Simulation summary

Q: What does HSE06 give for a Zr atom occupying a Sn lattice site (Zr_{Sn}) in rutile SnO2?
A: The d_min(Zr–O), q = 0 is 2.09 Å and the displacement of Zr from the lattice site in charge state 0 is 0.00 Å.